Simulation summary

We ran r²SCAN on the point defect Cl_i in WSi2 (tungsten disilicide) in I4/mmm, #139 (ground-state configuration, Cl adjacent to 2 W and 6 Si) and found that its closest Cl-W contact is 2.19 Å, its closest Cl-Si contact is 2.20 Å and its Cl offset from the nearest ideal Si position is 1.66 Å.